Calculated properties

1. NiSnTe₄ (P2/m, #10), neutral tellurium monovacancy (next to 2 Ni), calculated in a cell of 24 atoms: DFT (PBEsol) DOS near EF (about ±0.4 eV) 0.515 states/eV per atom
2. Sc₄PS₄ (I4/m, #87): HSE06 hybrid DFT DOS near EF (about ±0.4 eV) 0.250 states/eV per atom
3. Ti6Ga2C (P-62m), Zr substituting for Ti (14-fold site), 1 in 18: r2SCAN meta-GGA DOS near EF (about ±0.4 eV) 0.782 states/eV per atom
4. La₂Pd₃InSn₄ (P4̄m2, #115), neutral indium-on-tin antisite (site 1 of 3), calculated in a cell of 30 atoms: HSE12s DOS near EF (about ±0.4 eV) 0.324 states/eV per atom
5. ordered Pt₅In₂.₅Ga₀.₅ (P2/m, #10): DFT (PBEsol) DOS near EF (about ±0.4 eV) 0.323 states/eV per atom, Hill-averaged shear modulus GH 44.90 GPa, VRH Young's modulus 125.0 GPa, highest Γ-point phonon frequency of the simulation cell 205.6 cm^-1, ΔH_mix relative to Pt₅Ga₃ (Pbam) and Pt₅In₃ (Pbam) 0.202 meV atom⁻¹, Poisson's ratio (Voigt–Reuss–Hill average) 0.392
6. Y₂Sc₂CSb₂ (I4/mmm, #139), bismuth-on-antimony substitution, 1/10 substitution: HISS DOS near EF (about ±0.4 eV) 0.599 states/eV per atom
7. VGe₂ (vanadium digermanide) (I4/mmm, #139), neutral interstitial oxygen, calculated in a cell of 27 atoms: HSE06 hybrid DFT DOS near EF (about ±0.4 eV) 0.361 states/eV per atom
8. MgScZr2 (Pmm2), neutral Mg-on-Sc antisite, 32-atom cell: HSE06 hybrid DFT DOS near EF (about ±0.4 eV) 0.762 states/eV per atom